According to r²SCAN, cubic Cr2Rh (Fd-3m) has a lattice constant a of 6.627 Å.
At the r²SCAN level, the tetragonal CrRh2Co(100) surface (I4/mmm) (3.7 Å thick film) shows a surface energy of 2.28 J/m2.
According to HSE, the tetragonal Rb2Hg2SnI4(101) surface (I4/mmm) (12.5 Å thick film) has a calculated smallest direct gap of 1.287 eV.
At the PET-OMat-S (machine-learned potential) level, rhombohedral La8As3NS3 (R-3m) shows an elastic constant C44 of 48.27 GPa, a highest zone-centre vibration of the computed cell of 255.5 cm⁻¹, a Poisson's ratio (Hill average) of 0.261, a longitudinal speed of sound in a polycrystal of 4.419 km/s, a transverse speed of sound in a polycrystal of 2.513 km/s and an elastic Debye temperature of 273.1 K.
According to r²SCAN, a neutral arsenic-on-indium antisite defect (site 2 of 4) in monoclinic In2Ga2PAs3 (Pm) (32-atom supercell, referenced to the pure elements) has a formation energy of 2.03 eV.
According to HSE, a boron substitutional on carbon in tetragonal CaMo2Ge2C (P4/mmm) (1 in every 4 substituted) has a substitution energy of -0.14 eV.
According to DFT-LDA, the tetragonal Zr4CuAs(101) surface (P4/mcc) (4.1 Å thick film) (remark: doubtful: it includes the strain energy of another functional's geometry) has a surface energy of 1.92 J/m2.
At the GGA-PBEsol level, Au substituting for Zn (site 3 of 3) in ScZn3InO6 (R3m) (1 in 9) shows a net spin moment of the cell of 1 μB and a largest spin moment on one atom of 0.400 μB.
According to GGA-PBEsol, Mg2Cr2O7 (C2/m) has a bulk modulus of 122 GPa.
At the r²SCAN level, the tetragonal BaNiSnGe2(100) surface (I4mm) (6.9 Å thick film) shows a work function of 3.50 eV.
According to GW (G₀W₀@r2SCAN), ZnSiN2 (I-42d) has a calculated band gap of 4.69 eV.
At the HSE level, the (010) surface of V2HfMoO8 (Cmm2) (10.0 Å film) shows a calculated band gap of 0.00 eV.
At the r2SCAN+D4 level, the (101) surface of alpha-cristobalite SiO2 (P41212) (8.2 Å film) shows a surface energy of 1.27 J/m2. Measurements on SiO2 (amorphous) find a mean surface energy of 0.27 J/m² (surface enthalpy).
According to r²SCAN, orthorhombic ZrPdIn2 (Cmcm) has a volume of 20.3 Å³/atom.
At the r²SCAN level, a phosphorus substitutional on nitrogen (next to 1 Ga, 2 Ge and 1 Zn) in tetragonal Zn3Ga2Ge3N8 (P-4) (1 in every 16 substituted) shows a substitution energy of 2.02 eV.
At the GGA-PBEsol level, a vanadium substitutional on tin in monoclinic SnGeSi2O8 (P2) (1 in every 4 substituted) (remark: doubtful) shows a calculated widest gap near the Fermi level of 1.595 eV.
According to r²SCAN, monoclinic GdRuO4 (P21/c) (remark: not the ground state; doubtful: it includes the strain energy of another functional's geometry) has a formation energy of -2.24 eV/atom.
At the r²SCAN level, a (010) film of AlCu (about 8 Å thick (on the ordered crystal's own axes), with In for the outermost Al) shows a work function of 4.32 eV.
At the r2SCAN+rVV10 level, a sulfur substitutional on oxygen in tetragonal Cs2MoOBr5 (I4mm) (1 in every 4 substituted) shows a substitution energy of 2.16 eV.
At the DFT-LDA level, the tetragonal MgAg2Cu(100) surface (I4/mmm) (10.0 Å thick film) shows a density of states within about 0.2 eV of the Fermi level of 0.359 states/eV per atom.
At the r2SCAN+rVV10 level, tetragonal LaNi9In2 (P4/mbm) shows a density of states within about 0.4 eV of the Fermi level of 0.924 states/eV per atom, a spin polarisation near the Fermi level of -45.36 % and a largest spin moment on one atom of 0.491 μB.
According to r²SCAN, the tetragonal Ti4NbN4(100) surface (I4/m) (6.7 Å thick film) has a surface energy of 2.44 J/m2.
At the HSE level, a zinc substitutional on magnesium in tetragonal MgCdSSe (P4/mmm) (1 in every 8 substituted) shows a substitution energy of 1.70 eV.
At the HSE level, a platinum substitutional on silicon in pyrite-type SiN2 (1 in every 8 substituted) shows a calculated widest gap near the Fermi level of 4.855 eV and a calculated gap between filled and empty levels of 4.855 eV.
At the GGA-PBEsol level, the rhombohedral Cd2Zn2S3Se(11-20) surface (R3m) (10.0 Å thick film) shows an electron affinity of 4.18 eV.
According to HLE17, a sheet of Bi2Se2Te (R3m) (2 layers) (remark: doubtful) has an ionization energy of 6.20 eV.
At the r²SCAN level, Ga4SiGeSe2 (I-4) shows an elastic Debye temperature of 320.1 K and a hole mass (harmonic mean over directions) of 0.170 m_e.
According to BEEF-vdW, tetragonal PtPd8 (I4/mmm) has a density of states within about 0.2 eV of the Fermi level of 2.141 states/eV per atom.
According to r²SCAN, the rhombohedral V4Mo(0001) surface (R-3m) (13.0 Å thick film) has a density of states within about 0.2 eV of the Fermi level of 1.500 states/eV per atom.
At the HSE level, a neutral B-on-Ga antisite in GaAl2BAs4 (Pmm2) (64-atom cell) shows a calculated widest gap near the Fermi level of 1.413 eV and a calculated gap between filled and empty levels of 1.413 eV.
At the HSE level, the tetragonal BeZnGe2As4(100) surface (I-4) (13.8 Å thick film) shows a calculated band gap of 1.37 eV.
At the DFT-LDA level, triclinic Ta2Nb2As3P5 (P1) (remark: doubtful: it includes the strain energy of another functional's geometry) shows an energy of mixing from TaNbAs4 and TaNbP4 in the Cm structure of 15.22 meV/atom.